Computed values

Calculations on a C atom (in C12H14Hf; bonded to 3 C and Hf; one of 2 alike) of the adsorbed product of the step O-Hf(MeCp)2(OMe)* + H → O-Hf(MeCp)2* + MeOH (earlier: Hf(MeCp)2Me(OMe) binds at O-H and loses Me as CH4) on silanol-terminated SiO<sub>2</sub> (α-cristobalite, (101) face) with 4.9 single ≡Si–OH sites per nm² (adsorption density 0.61 nm⁻²) with PBEsol ΔSCF on r2SCAN+rVV10 geometries (remark: not checked against measurements; the product may have lower forms) yield a core-level C 1s binding-energy shift (relative to C bonded to 3 C and Hf in gaseous Hf(MeCp)2Me(OMe)) of 0.01 eV.
Calculations on a C atom (bonded to 4 F) of intact adsorbed CF4 on hydroxylated m-HfO<sub>2</sub>(-111) slab with 2.3 singly coordinated and 2.3 bridge-bonded OH groups per nm² of surface (adsorption density 0.76 nm⁻²) with PBEsol ΔSCF on r2SCAN+rVV10 geometries (remark: not checked against measurements; less sure, as electrons probably drifted into a level that the hole pulls down) yield a core-level C 1s binding-energy shift (relative to C bonded to 4 F in gaseous CF4) of -0.86 eV.
With r2SCAN ΔSCF on r2SCAN+rVV10 geometries, we obtain for a C atom (bonded to 3 H and Si; C-Si 1.86 Å; one of 2 alike) of intact adsorbed SiHMe3 on bare Ru(0001) (coverage 0.99 per nm²) (remark: not checked against measurements; at best metastable, as a reacted form is lower) a core-level C 1s binding-energy shift (relative to C bonded to 3 H and Si in gaseous SiHMe3, after adding the adsorbate-free surface's work function) of -0.94 eV, an initial-state part of the C 1s shift (relative to C bonded to 3 H and Si in gaseous SiHMe3, after adding the adsorbate-free surface's work function) of 0.73 eV and a final-state (screening) part of the C 1s shift (relative to C bonded to 3 H and Si in gaseous SiHMe3, after adding the adsorbate-free surface's work function) of -1.67 eV.
With HSE06 ΔSCF on r2SCAN+rVV10 geometries, we obtain for a C atom (in C9H21O3Ti; bonded to 3 H and C; one of 6 alike) of the adsorbed product of the step O-H* + Ti(OiPr)4 → O-Ti(OiPr)3* + iPrOH on hydroxylated α-Al2O3(0001), with 15.3 bridging OH per nm² (coverage 0.73 per nm²) (remark: not checked against measurements; the product may have lower forms) a core-level C 1s binding-energy shift (relative to C bonded to 3 H and C in gaseous Ti(OiPr)4) of -1.24 eV.